Compound & Symmetry & System & Theory & Remark & Net moment [μB/atom] & experiment \\
\hline
B2 CoFe & Pm-3m, no. 221 & -2% (111) biaxial strain & HSE06 & - & 2.48 & unstrained CoFe (CuZn type, Pm-3m): saturation moment per atom = 2.35 μB (0 K, ordered state) \\
CoNi5 & P-62m & - & LDA & - & 0.79 & - \\
Fe2Co3Ge & P-3m1, no. 164 & -3% uniaxial deformation along [0001], cell otherwise fixed & r2SCAN+rVV10 & - & 1.81 & - \\
BaMnWO6 & P312, no. 149 & under uniaxial strain of -2% in the [11-20] direction & HSE06 & - & 0.33 & - \\
Fe3Al2Sn & P-3m1, no. 164 & - & r2SCAN+SOC & - & 0.85 & - \\
Cu3Au-type MnPt3 & - & +0.8% (110) biaxial strain & r2SCAN+rVV10 & - & 1.16 & unstrained MnPt3 (Cu3Au type, Pm-3m): saturation moment per atom = 1.03 μB (77 K) \\
Ni3SeO5 & R3, no. 146 & - & TASK & - & 0.67 & - \\
inverse Heusler Mn2CoSi & - & - & r²SCAN & doubtful & 0.75 & - \\
Ni8Ga & I4/mmm, no. 139 & - & PBEsol & - & 0.33 & - \\
VRh2Sn & I4/mmm, no. 139 & - & optPBE-vdW & - & 0.32 & - \\
Rb2MnI4 & I4/mmm & - & LDA & - & 0.00 & - \\
Mn2CoAl & F-43m, no. 216 & +3% (110) biaxial strain & rev-vdW-DF2 & - & 1.82 & unstrained Mn2CoAl (inverse Heusler, F-43m): saturation moment per atom = 0.5 μB \\